DFT results

According to r²SCAN, melt-quenched amorphous TiO2–Nb2O5 (83 mol% TiO2, 17 mol% Nb2O5) (remark: a learned potential made the glass) has a static dielectric constant of 30.4.